## HgCd3Te4 (space group I-42m)
Meep, on r2SCAN+rVV10 with the gap of HSE06 results
wire-grid extinction ratio at 365 nm: 17.0 dB
wire-grid transmittance at 365 nm: 71 %

## CaGa2 (space group P63/mmc)
Meep, on r2SCAN results
wire-grid extinction ratio at 365 nm: 30.1 dB
wire-grid transmittance at 365 nm: 70 %

## Zr2Se3 (space group C2/m)
Meep, on r2SCAN results
wire-grid extinction ratio at 365 nm: 11.1 dB
wire-grid transmittance at 365 nm: 75 %

## ZrFe₃Ge₂ (space group P2₁/m), gap: HSE06, wavelength: 365, period: 100, width: 30, height: 150
Meep, on r2SCAN results
wire-grid extinction ratio at 365 nm: 28.2 dB
wire-grid transmittance at 365 nm: 65 %

## Sc₃IrSi₃ (space group C2/m)
Meep, on r2SCAN results
wire-grid extinction ratio at 365 nm: 28.6 dB
wire-grid transmittance at 365 nm: 65 %

## Sc₂O (space group I4₁/amd)
Meep, on r2SCAN results
wire-grid extinction ratio at 365 nm: 17.1 dB
wire-grid transmittance at 365 nm: 62 %

## Pt2In (space group I41/amd)
Meep, on r2SCAN results
wire-grid extinction ratio at 365 nm: 24.4 dB
wire-grid transmittance at 365 nm: 65 %

## LiNb₂O₅ (space group P1)
Meep, on r2SCAN with the gap of HSE06 results
wire-grid extinction ratio at 365 nm: 3.3 dB
wire-grid transmittance at 365 nm: 87 %

## La6Ir3Sn (space group I4/mcm), gap: HSE06, wavelength: 365, period: 100, width: 30, height: 150
Meep, on r2SCAN results
wire-grid extinction ratio at 365 nm: 28.0 dB
wire-grid transmittance at 365 nm: 66 %

## La₆PrTe₈ (space group Fm3̄m)
Meep, on r2SCAN results
wire-grid extinction ratio at 365 nm: 9.7 dB
wire-grid transmittance at 365 nm: 79 %

## La₂ZnNiO₆ (space group R3̄)
Meep, on r2SCAN+U with the gap of HSE06 results
wire-grid extinction ratio at 365 nm: 28.8 dB
wire-grid transmittance at 365 nm: 65 %

## Ti2Te (space group C2/m)
Meep, on r2SCAN results
wire-grid extinction ratio at 365 nm: 28.6 dB
wire-grid transmittance at 365 nm: 65 %